Computed values

α-cristobalite SiO2(101) with 4.9 single silanols per nm², O atom (in ClMoO2; bonded to Mo; accepting an H bond from O; one of 2 alike) of the adsorbed product of the step O-SiMe3* + MoO2Cl2 → O-MoO2Cl* + SiMe3Cl (earlier: SiMe3(NMe2) binds at O-H and loses NMe2 as HNMe2), coverage 0.61 per nm²; HSE06 ΔSCF on r2SCAN+rVV10 geometries (remark: its lab check passed, but had no case like this; the product may have lower forms); O 1s core-electron binding energy (CEBE) from the adsorbate-free substrate's vacuum level on a scale anchored to one measured line: 537.28 eV; XPS chemical shift of O 1s from the substrate component: -0.67 eV